Computed values

crystal & system & method & remark & result \\
\hline
dissociative electron ionisation of an isolated RuOBr4 molecule giving neutral RuOBr3, Br⁺ and 2 outgoing electrons & - & r²SCAN-D4//ωB97X-D3(BJ) & not checked against measurements & thermochemical threshold energy at 0 K 13.11 eV \\
gas-phase ion-pair formation e⁻ + PCl2(OiPr) → PCl(OiPr)⁺ + Cl⁻ + e⁻ & - & PBE0-D3(BJ)//ωB97X-D3(BJ) & not checked against measurements & thermochemical threshold energy at 0 K 7.33 eV \\
Rh/Cu(100), single adatom at a close-packed step & - & r²SCAN+rVV10 & this method missed its lab check on metal adatoms; the adatom is metastable, as it's lower once it enters or rearranges the surface & adsorption energy at the step's foot, from the free atom (negative if bound) -4.712 eV \\
gaseous CaI & name: calcium monoiodide & r²SCAN-D4//ωB97X-D3(BJ) & not checked against measurements; probably a little low, as the bonds to iodine come out too short & vertical electron affinity 1.04 eV; anion vertical detachment energy 1.12 eV \\
divacancy formed by removing one Mo atom and an adjacent Se atom from a freestanding 2H-MoSe2 monolayer & - & r²SCAN+rVV10 & not checked against measurements & formation energy when neutral (from bcc Mo and solid Se) 7.01 eV; formation energy when neutral (Mo-rich) 5.99 eV; formation energy when neutral (Se-rich) 4.97 eV \\
low-density amorphous InGaZnO4 (4.75 g/cm³) & O atom (bonded to 1 In, 1 Ga and 1 Zn; 3.39 Å from the defect) at interstitial H (charge -1; as a hydroxyl; nearest metals Ga at 2.3 Å, Zn at 2.5 Å, Ga at 2.7 Å, Ga at 2.8 Å and Zn at 3.0 Å) & HSE06 on r²SCAN geometries & such values missed their lab check; a learned potential made the glass; it may ionize in a larger cell; metals trap two of the electrons, and in HSE06 such forms are almost never as stable as charge +1; includes a lasting rearrangement of the glass & quadrupole coupling C_Q of ¹⁷O 5.60 MHz \\
wurtzite AlN with 12.5% B on the cation sublattice & zero stress, one Al42B6N48 SQS supercell, coherent switching path through the planar layered-hexagonal structure & DFT-r2SCAN & not checked against measurements & switching barrier 295.7 meV per formula unit; energy of the reversed state relative to the start, with the dopants left in place 0.3 meV per formula unit \\
surface-fluorinated monoclinic HfO2(-111) (F areal density 18.3 nm⁻²) & one impact of a neutral 15 eV Ar atom, incident along the normal, aimed at a point 0.1 Å from the highest Hf atom, on a line that passes 0.54 Å from F 1.8 Å above the top and 0.10 Å from Hf at the top, slab at 0 K, depths below the host's highest atom, negative above it & r²SCAN molecular dynamics & one trajectory, not a mean & depth of the projectile (at 64.2 fs) -2.03 Å; depth of the projectile (at 92.9 fs) -2.08 Å; depth of the projectile (at 119.9 fs) -2.47 Å; depth of the projectile (at 140.9 fs) -2.92 Å; depth of the projectile (at 182.9 fs) -3.96 Å; depth of the projectile (at 203.9 fs) -4.49 Å \\
a-SiO2 with a surface OH coverage of 4.1 per nm² & reaction HCOOH → O2CH* + H* (by O-H scission, opening one of the surface's Si-O bonds), 10 Pa gas pressure, 1.45 nm² cell & transition-state theory on rev-vdW-DF2//r²SCAN+rVV10 & this method missed its lab check on sticking probabilities; a lower path may exist; one patch of a glass that a learned potential made; the slab has a lower form; with estimated vibrations & log10 of the rate constant of the reaction from the adsorbed state in s⁻¹ (250 °C) 1.1 \\
Ga2O3 (amorphous) & O atom (neighbours Ga at 1.88 Å (which has 3 O), Ga at 1.92 Å (5 O), Ga at 1.93 Å (5 O); 2.9 Å from the defect) at an O vacancy (charge +1; the missing O was bonded to 3 Ga; nearest metals Ga at 1.8 Å, Ga at 1.9 Å, Ga at 2.2 Å, Ga at 3.4 Å and Ga at 3.5 Å) & HSE06 on r²SCAN geometries & a learned potential made the glass; this form is never the stable one in HSE06 & net s spin on the atom (in its PAW sphere) 0.007 electrons; net p spin on the atom (in its PAW sphere) 0.066 electrons \\
amorphous In-Ga-Zn oxide (In:Ga:Zn = 3:2:1) & O atom (bonded to 2 In and 2 Ga; to 2 In and 1 Ga without the defect; 3.14 Å from the defect) at an O vacancy holding one H (charge -1; as H on metal; the missing O was bonded to 2 In, 1 Ga and 1 Zn; nearest metals Ga at 2.1 Å, In at 2.1 Å, Zn at 2.4 Å, In at 2.5 Å and In at 3.6 Å) & DFT-r2SCAN & such values missed their lab check; a learned potential made the glass; metals trap two of the electrons, and in HSE06 such forms are almost never as stable as charge +1; includes a lasting rearrangement of the glass & quadrupole coupling C_Q of ¹⁷O 3.38 MHz; field-gradient asymmetry η 0.70 \\
Si dangling bond (backed by three N) with added O near the interface of SiO2 on Si3N4 & depth in a-Si3N4 = 2.0 Å, relative to interface 1 & DFT-HSE06 & one site in one model; the site was built around H, so may be tight; a lower structure may be missing; the defect moves or rebonds away from this site; not checked against measurements & binding energy (positive if bound) relative to a free O atom (charge 0 before and after) 5.50 eV; binding energy (positive if bound) relative to a free O atom (charge -1 before and after) 7.23 eV; binding energy (positive if bound) relative to a free O atom (Fermi level at the VBM of amorphous Si3N4) 4.39 eV; binding energy (positive if bound) relative to a free O atom (Fermi level at mid-gap of amorphous Si3N4) 6.67 eV; binding energy (positive if bound) relative to a free O atom (Fermi level at the CBM of amorphous Si3N4) 7.23 eV \\